formula, space group, system, method, "least vertical distance from the electrons' band to the next, near its edge, in HSE06 [eV]", "least vertical distance from the electrons' band to the next, near its edge, in HSE06, up to 5 eV [eV]"
monoclinic Ge2O7Tl2, "P21/c, No. 14", carriers: electrons, HSE, 2.27, 2.27